{"compound": "yttrium hexaboride", "space_group": "No. 221", "system": "substitutional tungsten on the yttrium site (W_Y), 1 out of 4", "method": "N12", "substitution energy [eV]": 5.21}
{"compound": "CaLaPt4Sn2", "space_group": "No. 187", "system": "substitutional indium on the tin site (In_Sn), 1 out of 8", "method": "optB86b-vdW", "remark": "doubtful: it includes the strain energy of another functional's geometry", "substitution energy [eV]": 0.22}
{"compound": "LiSrP", "space_group": "No. 187", "system": "substitutional bismuth on the strontium site (Bi_Sr), 1 out of 8", "method": "DFT (PBEsol)", "substitution energy [eV]": 2.27}
{"compound": "W2TiMoSe8", "space_group": "No. 25", "system": "substitutional bromine on the selenium site (Br_Se) (next to 1 Mo and 2 W), 1 out of 16", "method": "PET-MAD-S 1.6 (machine-learned potential)", "remark": "doubtful: it includes the strain energy of another functional's geometry", "substitution energy [eV]": 0.70}